Simulation summary

When ZnGaAsS [R3m, #160] ((0001) plane strained biaxially by +2.25%) is calculated with r2SCAN meta-GGA, the lattice constant a is 4.010 Å, the lattice constant c is 18.95 Å, the density is 4.571 g/cm³, the mean distance to the nearest neighbour is 2.390 Å, the shortest distance from As to its first shell of neighbours is 2.431 Å and the longest distance from As to its first shell of neighbours is 2.442 Å. We ran vdW-DF3-opt1 on the lanthanum rhodium silicide LaRhSi2 [R-3m, #166] (remark: doubtful: it includes the strain energy of another functional's geometry) and found that its energy of formation is -0.92 eV per atom. We ran DFT (PBEsol) on LaAuS2 [Pnnm] and found that its elastic Debye temperature is 190.5 K. When Co2PdPtNi8 [C2/m] is calculated with HSE06 hybrid DFT (remark: doubtful: the cells may be in different spin or electronic states, so their differences needn't come from the stated change), the density of states within about 0.4 eV of the Fermi level is 0.264 states/eV per atom, the spin polarisation near the Fermi level is -24.41 %, the largest spin moment on one atom is 2.309 μB and the energy of mixing from CoPdNi4 and CoPtNi4 in the Cmmm structure is -28.77 meV/atom. When ordered Ga0.4In0.6As0.6Sb0.4 [Imm2, #44] is calculated with DFT (PBEsol) (remark: without LO-TO splitting), the top optical phonon is 235 cm⁻¹. We ran r2SCAN meta-GGA on GePb9 [R3m, #160] and found that its volume is 40.0 Å³ per atom. When AgLiHgSiS4 [I-4] is calculated with Hartree-Fock+SOC, the calculated smallest direct gap is 8.759 eV. We ran HSE06 hybrid DFT on C11b Cr2Al ((110) plane strained biaxially by -0.8%) (remark: without LO-TO splitting) and found that its top optical phonon is 442 cm⁻¹. When ordered In0.5Al0.5Sb [R3m, #160] (under uniaxial strain of +0.8% in the [11-20] direction) is calculated with HSEsol, the calculated smallest direct gap is 0.904 eV. We ran HISS on intermetallic Hf4Nb4NiPd3 [I4mm, #107] and found that its calculated band gap is 0.00 eV. When In4NP2Sb [P-4m2, #115] is calculated with DFT (PBEsol), the lowest optical phonon at the zone centre (negative if imaginary) is 33.43 cm⁻¹. We ran HSE06+D3 on ZrS3 (zirconium trisulphide) [P2_1/m, #11] and found that its volume is 21.1 Å³ per atom.